We ran r²SCAN on HfFeCo2 (R-3m) and found that its states at the Fermi level is 0.84 per eV per atom.
We ran r²SCAN on Ti₂TaNb₅ (I4/mmm) and found that its states at the Fermi level is 1.33 per eV per atom.